Calculated properties

Within harmonic transition-state theory on r2SCAN+rVV10//rev-vdW-DF2, the reaction CH3CH(CH3)OH* → CH3CH(CH2)OH* + H* on Mo(110) precovered with 2.3 (EtCp) per nm² (1.75 nm² cell) (remark: the same calculation in rev-vdW-DF2 missed its lab check on clean surfaces' barriers; may be too fast, as any rise to the separated fragments isn't counted) is found to have a log10(kf/s⁻¹) at 200 °C of 3.2, a log10(kf/s⁻¹) at 300 °C of 4.8, a log10(kf/s⁻¹) at 400 °C of 5.9 and a log10(reaction probability per collision from the gas) at 300 °C, site blocking by the layer ignored of -6.3.
Within LAK + defect scattering theory, interstitial O next to a vacancy of Ti in TiSi (Pnma) (remark: not checked against measurements; only the initial slope, as a whole at.% may add far less) is found to have an average residual resistivity per at.% over crystal directions, dilute limit of 119 μΩ cm per at.%.
B on Al's site next to Ca on Al's site in wurtzite AlN (P63mc) (charge -1) was studied in r²SCAN, where its Bader atomic charge at a single N site (distance to defect centre: 1.1 Å) equals -2.28 e, its Bader atomic charge at a single N site (distance to defect centre: 2.2 Å) equals -2.29 e, its Bader atomic charge at a single Al site (distance to defect centre: 2.5 Å) equals 2.39 e, its Bader atomic charge at a single Al site (distance to defect centre: 2.6 Å) equals 2.39 e, its average net Bader charge of 2 nitrogen atoms at a distance of 2.6 Å from the defect centre equals -2.35 e and its average net Bader charge of 2 aluminum atoms at a distance of 3.0 Å from the defect centre equals 2.39 e.
the separation of the isolated, weakly bound cluster anion InCl3(CO)⁻ into InCl2(CO) and Cl⁻ was studied in ωB97M-V//ωB97X-D3(BJ) (remark: not checked against measurements), where its 0 K dissociation energy equals 2.40 eV.
Within rev-vdW-DF2, the band of the Si-N stretch of NH bonded to Hf and Si (mixed with the Si-N stretch of NH2 bonded to Si; one mode per cell) at the reacting site after the step N-H* + HfCl4 → N-HfCl3* + HCl on β-Si3N4(10-10) with surface densities of 4.5 nm⁻² for NH2 and 4.5 nm⁻² for NH (cell area 1.3 nm²) (remark: such values missed their lab check in r2SCAN+rVV10; the product may have lower forms) is found to have a harmonic wavenumber of 862 cm^-1.
An O atom (bonded to 3 Ga; 1.98 Å from the defect) at interstitial H (charge +1; as a hydroxyl; nearest metals Zn at 2.4 Å, Ga at 2.6 Å, In at 2.7 Å, Ga at 2.9 Å and Ga at 3.3 Å) in amorphous In-Ga-Zn oxide (In:Ga:Zn = 1:4:1) was studied in r²SCAN (remark: not checked against measurements; a learned potential made the glass; without the cell's charged background, about 0.2 eV higher per unit of positive charge; with the core hole its sign may differ), where its O 1s XPS binding energy shift (initial-state approximation) referenced to the mean of all O sites in the defect-free film equals 0.33 eV and its change in the atom's initial-state O 1s binding energy on introducing the defect equals 0.34 eV.
Within HSE, a dangling bond on a Ga atom bonded to three N, with Br added, near the interface of Si3N4 on the polar orientations of GaN (0.6 Å inside GaN from interface 1, Si3N4/GaN on the (0001) Ga face) (remark: one site in one model; the defect moves or rebonds away from this site; the site was built around H, so may be tight; a lower structure may be missing; the passivant also bonds to other atoms; not checked against measurements) is found to have a binding energy with respect to free atomic bromine for a Fermi level at the GaN conduction-band edge (positive means favourable) of 1.05 eV.
the aqueous oxidation of the Si-H bond of Si(SiH3)(OH)2-H (a cluster model of silicon) by H2O2 with NH3 (3 further explicit waters, etchant at 1 mol/L, its parts already together, multistep oxidation) was studied in ωB97M-V/C-PCM//B3LYP-D4 (remark: this method missed its lab check; the change with temperature is unreliable), where its common logarithm of the transition-state theory (TST) rate per bond per second with 1 molar pre-associated etchant at 80 °C equals -0.5.
Within rev-vdW-DF2, the band of the Si-O stretch of OH bonded to Si (2 modes per cell) at the reacting site after the step O-HfI3* + NH3 → O-HfI2(NH2)* + HI (earlier: HfI4 binds at O-H and loses I as HI) on SiO2(101) (α-cristobalite, 4.9 single silanols/nm²) (cell area 1.6 nm²) (remark: not checked against measurements; the product may have lower forms) is found to have an out-of-plane IR intensity per cell of 40 km/mol.
An O atom (bonded to 2 Ga and 1 Zn; 3.30 Å from the defect) at an O vacancy (charge 0; the missing O was bonded to 3 Ga and 1 Zn; nearest metals Ga at 1.6 Å, Ga at 1.8 Å, Ga at 2.1 Å, Zn at 2.7 Å and Ga at 3.5 Å) in amorphous GaZnO_x (Ga/Zn = 5/1) was studied in r²SCAN (remark: such values missed their lab check; a learned potential made the glass), where its oxygen-17 quadrupolar coupling C_Q equals 4.61 MHz and its asymmetry parameter of the nuclear quadrupole interaction equals 0.46.
Within RPBE//rev-vdW-DF2, the reaction CH3CH(CH3)OH* → CH3C(CH3)OH* + H* on Ir(111) precovered with 1.9 (MeCp) per nm² (1.61 nm² cell) (remark: any barrier to entering the layer is left out) is found to have an Ea,app (from the gas-phase reactant) of 1.39 eV.
Within HSE06 ΔSCF on r2SCAN+rVV10 geometries, a Hf atom (in Cl3Hf; bonded to 3 Cl, and to 3 O of the surface) of reacted HfCl4 (split into Cl3Hf (on In and O) and Cl (on In)) on (111)-oriented bixbyite In2O3 with a bare surface (coverage = 0.56/nm2) (remark: not checked against measurements; other products may be lower; less sure for a transition metal in a compound) is found to have a Hf 4f7/2 binding energy shift relative to Hf bonded to 4 Cl in gas-phase HfCl4 of -2.13 eV.
A complex of substitutional N and an interstitial O atom in diamond-cubic Ge (total magnetic moment 1 μB for q = 0 and 0 μB for q = -1) was studied in HISS (remark: such values missed their lab check), where its relaxation energy in charge state 0, from the equilibrium geometry of charge state -1 equals 0.39 eV, its S (q = 0, from the q = -1 geometry) equals 26, its effective phonon energy ħΩ in charge state 0, along the 0/-1 configuration coordinate equals 15 meV, its relaxation energy in charge state -1, from the equilibrium geometry of charge state 0 equals 0.36 eV, its S (q = -1, from the q = 0 geometry) equals 23 and its effective phonon energy ħΩ in charge state -1, along the 0/-1 configuration coordinate equals 15 meV.
Within harmonic transition-state theory on RPBE//rev-vdW-DF2, the reaction Al(dmap)I* → Al(dmap)* + I* on Al/Cu-terminated η2-CuAl(001) (axes b < c < a) (dmap: 1-dimethylamino-2-propoxide) (remark: the saddle has no imaginary mode on a rigid slab) is found to have a log10(kf/s⁻¹) at 200 °C of 9.2, a log10(kf/s⁻¹) at 300 °C of 9.7 and a log10(kf/s⁻¹) at 400 °C of 10.1.
interstitial O in amorphous Ga-Zn oxide (Ga:Zn = 1:1) (at a site where it rests at charge 0 as a peroxide ion, with O bonded to Ga at 1.93 Å, Zn at 2.02 Å, and O bonded to Zn at 1.96 Å, Zn at 1.96 Å) was studied in HISS (remark: a learned potential made the glass; not checked against measurements, and a related check on crystals missed; a single hole may be bound too weakly; one site in one model; may include the glass's own relaxation), where its E_CBM - E(0/-1) equals 1.51 eV, its E_CBM - E(-1/-2) equals 2.08 eV, its E(0/-1) - E_VBM equals 2.55 eV and its E(-1/-2) - E_VBM equals 1.99 eV.
Ru(dmbd)(CO)3* → Ru(CH3C(CH)C(CH2)CH3)(CO)3* + H* on Ru(10-15) with 5.9 CO nm⁻² preadsorbed (1.69 nm² cell, dmbd: 2,3-dimethylbutadiene) was studied in harmonic transition-state theory on optB88-vdW//rev-vdW-DF2 (remark: the same calculation in rev-vdW-DF2 missed its lab check on clean surfaces' barriers; may be too fast, as any rise to the separated fragments isn't counted), where its log10(kf/s⁻¹) at 200 °C equals 6.9, its log10(kf/s⁻¹) at 300 °C equals 8.1 and its log10(kf/s⁻¹) at 400 °C equals 8.9.
Within HSE, C_Si–H complex near the SiO2/4H-SiC(11-20) interface (0.9 Å on the 4H-SiC side of interface 1) (remark: one site in one model; its depth differs with its charge; this method missed its lab check) is found to have a C-13 Fermi-contact coupling constant of the atom with the highest spin density, charge state 0 of 100.7 MHz.
The etch step (*N)(*O)2SiF + HF(g) → (*N)(*O)SiF2 + *OH (HF breaking the Si-O back bond, with a neighbouring group of the surface as the proton's relay) on amorphous Si2N2O with 1.7 NH2, 3.4 OH and 3.4 NH per nm² (at the Si that starts bonded to F at 1.59, O at 1.62, O at 1.62 and N at 1.70 Å, whose 1.62 Å bond breaks, 1.18 nm² cell) was studied in HSE06-D3(BJ)//r2SCAN+rVV10 (remark: not checked against measurements; its edge-sharing tetrahedra may be unusually reactive; one patch of a glass that a learned potential made; one site of one small amorphous model; the surface is metastable, as it has a lower form), where its ΔE_rxn from isolated reactants to product equals -0.31 eV.
the symmetric tilt boundary on the (10-15) plane of hcp titanium, rotation axis [1-210] was studied in r²SCAN (remark: this method missed its lab check), where its specific grain boundary energy equals 0.903 J/m² and its excess volume per unit area equals 0.00 Å.
An ordered monolayer of the alcohol C8H18O (R-OH → RO* + H*, R = octyl, H* on a surface anion) on bare rutile SnO2(110) (surface density 2.33 molecules per nm², 1 in each cell) was studied in rev-vdW-DF2 (remark: this kind of calculation missed its lab check; sensitive to the slab's thickness; such changes were mostly too negative), where its work function change upon coating (vacuum level shift, no band bending) equals -1.24 eV.
Within HSE, Li on Ga's site next to a vacancy of O in β-Ga2O3 (C2/m) (charge -1, spin 1/2, on the O site with 3 Ga at a mean 1.91 Å and the Ga site with 6 O at a mean 2.00 Å, about C1 symmetry, nucleus: O with 3 Ga at 1.84 to 1.94 Å, 1.86 Å from the atom with the most spin) (remark: this charge is never the stable one) is found to have an isotropic hyperfine parameter a for ¹⁷O of -57.3 MHz, a ¹⁷O dipolar hyperfine coupling T (A∥ = a_iso + 2T) of -11.8 MHz, an electric quadrupole interaction constant eQV_zz/h of O-17 of 6.67 MHz, a nuclear quadrupole coupling asymmetry η of 0.11, a spin-up minus spin-down electron count in the atom's Voronoi cell of 0.071 electrons and a s contribution to the site's PAW-sphere spin magnetisation of 0.007 electrons.
the ligand-exchange equilibrium [Ge(OH)5]⁻ + C6H6O ⇌ [Ge(C6H5O)(OH)4]⁻ + H2O in water (ligand, in any protonation state: phenolate) was studied in PBE0-D3(BJ)/SMD//B3LYP-D4 with 12 explicit outer waters (remark: not checked against measurements, and ωB97M-V/SMD's mean absolute error on binding constants is 2.5 log units), where its log_10 K (25 °C) equals 0.5.
wurtzite-structure AlN containing 16.7 at.% gallium and 16.7 at.% lutetium relative to total cations (zero pressure, single Al32Ga8Lu8N48 SQS realization, uniform (no nucleation or domain walls) switching through the layered hexagonal structure) was studied in GGA-PBEsol (remark: not checked against measurements), where its energy barrier for polarization reversal equals 200.7 meV per formula unit, its energy offset of the reversed-polarization state from the starting state, without dopant migration equals 0.1 meV per formula unit and its spontaneous polarization Ps (half the switched charge along c) equals 122.2 μC/cm2.
Within r2SCAN+rVV10, the non-polar Pbcn phase of HfO2 with 3.12% of the cations replaced by Y and 3.12% by P (fully relaxed, single Hf30YPO64 SQS) is found to have an effective CN of O of 2.7 and an average first-shell bond length of O of 2.044 Å.
Interstitial S (S_i) diffusion in WSi2 (I4/mmm, #139) (direction of maximum diffusivity, lying in (001), in 1 bar H2S + 1 bar H2, extrapolated from the dilute limit ignoring compound formation) was studied in RPBE + harmonic transition-state theory on rescaled r2SCAN geometries and vibrations (remark: not checked against measurements), where its base-10 logarithm of the permeability in atoms per meter per second at 100 °C equals -88.9, its base-10 logarithm of the permeability in atoms per meter per second at 400 °C equals -40.5 and its base-10 logarithm of the permeability in atoms per meter per second at 800 °C equals -18.0.
an N vacancy with added F near the interface of Al2O3 on GaN(0001) (6.2 Å into the GaN from interface 2, the N face, (000-1), of GaN against Al2O3) was studied in HSE (remark: one site in one model; this method missed its lab check), where its Fermi contact coupling of 69Ga at the atom carrying the most spin, charge state +1 equals 1901.7 MHz.
An ordered monolayer of the alcohol C12H26O (R-OH → RO* + ½ H2, R = dodecyl) on pristine (110) facet of Ta (surface density 3.72 molecules per nm², 2 in each cell) was studied in optB88-vdW on rev-vdW-DF2 geometries (remark: not checked against measurements), where its monolayer formation energy per molecule from the uncoated substrate and the vapor (negative values favorable) equals -3.58 eV.
the first transition state in the aqueous cleavage of the Si-N bond of SiF3-NHSi(NH2)3 (a cluster model of silicon nitride) by water (3 further explicit waters, in pure water, associative path; at this point: Si-O forms) was studied in B3LYP-D4/C-PCM (remark: the vibrations don't confirm a saddle), where its Si–N distance to the leaving group equals 1.660 Å, its imaginary frequency magnitude equals 28 cm^-1, its interatomic distance r(Si-O) for the developing bond equals 3.240 Å and its bond angle between the attacking and departing groups equals 65 °.
Within harmonic transition-state theory on RPBE//rev-vdW-DF2, the reaction Ni(EtCp)2* → Ni(cyclo[C(CHCH3)CHCHCHCH])(EtCp)* + H* on Al/Ni-terminated NiAl(110) precovered with 11.0 H per nm² (surface cell area 1.64 nm²) (remark: may be too fast, as any rise to the separated fragments isn't counted) is found to have a log10(reaction probability per collision from the gas) at 300 °C, site blocking by the layer ignored of -20.3.
Within binary-encounter-Bethe (BEB) theory on Hartree-Fock orbitals with an ωB97M-V threshold, gaseous BCl3(AsH3) (name: (arsine)trichloroboron) (remark: this method missed its lab check) is found to have a σ_max (total electron-impact ionization) of 15.8 Å².
V_O defect in the interface region of a-SiO2 on a-InGaZnO4 (layer: amorphous SiO2, distance from interface 1: 5.6 Å, bonded atoms: 2 Si, Fermi level: VBM of a-InGaZnO4, reference: O2 molecules) was studied in r²SCAN (remark: one site in one model; a lower state of another sort isn't counted; not converged with the cell's size; not checked against measurements), where its ΔHf (q = +2) equals 0.43 eV.
Within r2SCAN+rVV10, interstitial Ti in 1T-HfS2 (P-3m1) (remark: the guest may have taken a host atom's site) is found to have a Bader charge of the Ti atom in charge state +4 of 1.88 e.